First-principles data

Compound & Case & Theory & Remark & Net s spin on the atom (in its PAW sphere) [electrons] & Net p spin on the atom (in its PAW sphere) [electrons] & Net d spin on the atom (in its PAW sphere) [electrons] \\
\hline
a-InGaZnO$_4$ (cooling rate 3 K/ps) & In atom (neighbours O at 2.05, 2.11, 2.13, 2.17, 2.42 and 2.43 Å; nearest metal Ga at 3.10 Å; 5.82 Å from the defect) at an O vacancy holding one H (charge 0; as H on metal; the missing O was bonded to 2 In, 1 Ga and 1 Zn; nearest metals Zn at 1.9 Å, Ga at 1.9 Å, In at 2.0 Å, In at 2.4 Å and Zn at 3.2 Å) & HSE06 on r²SCAN geometries & a learned potential made the glass; it may ionize in a larger cell; this form is never the stable one in HSE06 & 0.002 & 0.002 & 0.001 \\